Calculated properties

Ti3Mo3Al2 (R32) by vdW-DF3-opt2 -> electronic density of states near the Fermi level (within about 0.4 eV) 1.107 states/eV per atom
Hf5In (P4/mmm), Sc substituting for Hf (site 3 of 3), 1 in 20 by r²SCAN+SOC -> electronic density of states near the Fermi level (within about 0.4 eV) 0.976 states/eV per atom
MgLa2FeS6 (R-3) by PBEsol+SOC -> electronic density of states near the Fermi level (within about 0.4 eV) 0.481 states/eV per atom, largest single-site spin moment (m_max) 1.509 Bohr magnetons, magnitude of the largest atomic orbital magnetic moment 0.067 Bohr magnetons
Be2Zn5S4Se3 (R3m), neutral Zn vacancy (site 4 of 5), 56-atom cell by r2SCAN meta-GGA -> mean outward relaxation of the nearest neighbours around the defect -0.136 Å, maximum displacement of a host atom from its unrelaxed position 0.145 Å
YAlSn2 (P4/mmm), Y(Sn)^{0}, 32-atom supercell by r2SCAN meta-GGA -> electronic density of states near the Fermi level (within about 0.4 eV) 0.470 states/eV per atom
WMoGe2Si2 (Amm2), (010)-oriented surface, 9.2 Å thick by r²SCAN+SOC -> E_vac − EF 4.33 eV
TiGaAl (I41/amd), Ti(Al)^{0}, 24-atom cell, chemical potentials of the pure elements by DFT-LDA (remark: doubtful: it includes the strain energy of another functional's geometry) -> defect formation energy 0.64 eV
CuAu2Te4 (C2/m), (110) surface, 7.9 Å film by BEEF-vdW -> computed bandgap energy 0.00 eV
Ti5TaSb2 (P-4m2) by optB88-vdW -> electronic density of states near the Fermi level (within about 0.4 eV) 1.406 states/eV per atom
Cs2Cu3HfF12 (R-3m) by HSE12s (remark: not the ground state; doubtful) -> computed largest energy gap near the Fermi level 6.242 eV
Ti2CoIn (C2/m), (100)-oriented surface, 12.3 Å thick by BEEF-vdW -> electronic density of states near the Fermi level (within about 0.2 eV) 0.947 states/eV per atom
SnGe4S2Te3 (Cm), Se substituting for S (3-fold site), 1 in 6 by HSE06 hybrid DFT (remark: doubtful: the cells may differ in a second way, such as a distortion that only some of them made, so their differences needn't come from the stated change) -> computed largest energy gap near the Fermi level 0.856 eV, computed HOMO-LUMO energy gap ΔEHL 0.856 eV